DFT results

Crystal & Symmetry & Theory & Result \\
\hline
ZnNi$_{6}$Sb & No. 187 & r2SCAN & electrons per atom (filled shells, Sb 5p) 3.6; band centre from the Fermi level (filled shells, Sb 5p) -5.49 eV \\
La8RuZn2 & C2/m & r2SCAN & electrons per atom (filled shells, La 5d) 2.4; band centre from the Fermi level (filled shells, La 5d) -1.18 eV; electrons per atom (filled shells, La 4f) 0.1; band centre from the Fermi level (filled shells, La 4f) -1.02 eV; electrons per atom (filled shells, Ru 4d) 7.3; band centre from the Fermi level (filled shells, Ru 4d) -2.09 eV \\